Crystal; Functional; Remark; Result
Fm-3m titanium carbide (100) on Fm-3m magnesium stannide (110); r2SCAN+rVV10; -; "shortest distance across 2.15 Å; interface dipole 0.977 eV"
P63mc molybdenum mononitride (11-20) on I41/amd zirconium silicate (110); r2SCAN+rVV10; this method failed a lab check: work of separation; work of separation 1.41 J/m²
Fm-3m rhodium(110) on Pnma gadolinium orthogallate (100); r2SCAN+rVV10; this method failed a lab check: work of separation; work of separation 1.94 J/m²
P6/mmm YCu5(10-10)/I4/mmm Sr4P2O(101); r2SCAN+rVV10 with HSE06 band edges; this method failed a lab check: a barrier's change between two metals on one substrate; "electron barrier 0.650 eV; hole barrier 1.26 eV"
I4/mcm pentatantalum trisilicide (101) on P6/mmm SrAg5(11-21); r2SCAN+rVV10; -; "work of separation 2.63 J/m²; shortest distance across 2.53 Å; contact potential 0.537 eV"
a-Si0.8Ta0.2O1.28N0.55 gate dielectric on gallium nitride; r2SCAN with hybrid band edges; a learned potential made the glass; hole barrier 0.862 eV
zinc oxide/Mg0.1875Cd0.25Zn0.5625O heterojunction (substrate: ZnO(0001)); HSE06 with spin–orbit coupling; -; "electron barrier from the first layer into the second -0.326 eV; calculated first layer's gap 2.47 eV; calculated second layer's gap 2.24 eV"
Ag0.5K0.5TaO3/La0.5Bi0.5Ga0.75Sc0.25O3 heterojunction (substrate: AgNbO3(001)); a dielectric-dependent hybrid with spin–orbit coupling; -; "hole barrier from the first layer into the second -0.513 eV; calculated first layer's gap 3.59 eV; calculated second layer's gap 3.96 eV"
Pnma Sb2S3(100) on F-43m InSb(110); r2SCAN+rVV10; -; "work of separation 0.207 J/m²; shortest distance across 2.52 Å; interface dipole 0.223 eV"
R-3m RbYS2(10-14) on Pnma molybdenum trioxide (100); r2SCAN+rVV10; -; "work of separation 0.434 J/m²; shortest distance across 2.49 Å; interface dipole -1.74 eV"
Cmc21 potassium triselenide (110) on P63/mmc lithium phosphide (10-10); r2SCAN+rVV10; -; "work of separation 0.672 J/m²; shortest distance across 2.35 Å; interface dipole 1.29 eV"
P63/mmc K3Sb(0001) on Fd-3m Si(111); r2SCAN+rVV10 with HSE06 band edges; -; "valence offset (film less substrate) 0.119 eV; conduction offset (film less substrate) -0.128 eV"